Formula, Symmetry, System, Functional, Remark, Result
B2PAs, I-42d, "(1 1 0) slab, thickness t = 11.5 Å", DFT-HSE06, -, surface formation energy 1.9 J m-2
ZrNiB4, Cmmm, "(110) surface, 11.2 Å film", WC, -, average DOS within approximately ±0.2 eV of the Fermi level 0.328 states/eV per atom
Fr6H2Br3F, Cm, -, DFT-r2SCAN, -, formation energy referenced to the P-3m1 phases of Fr3HF2 and Fr3HBr2 22.73 meV/atom
TiNiSi-type NiMnGe, -, "(0 1 0) slab, thickness t = 3.6 Å", DFT-HSE06, -, work function Φ 4.6 eV
2H-CuYO2, -, "Cu-site Pb, 1 in every 8 substituted", DFT-PBEsol, -, substitutional energy 1.5 eV
MnCaSb2, P4/nmm, "(1 0 0) slab, thickness t = 8.6 Å", mBEEF, not the ground state, average DOS within approximately ±0.2 eV of the Fermi level 0.493 states/eV per atom; spin polarization around the Fermi energy 40.41 %; maximum spin magnetic moment on a single atom 3.542 Bohr magnetons
Mn5B2Ga, I4/mcm, -, SCAN+rVV10, -, net magnetic moment μ 1.3 μ_B/atom
PdLa2O2, I4/mmm, "La-site Gd, 1 in every 10 substituted", DFT-PBEsol, -, substitutional energy -0.1 eV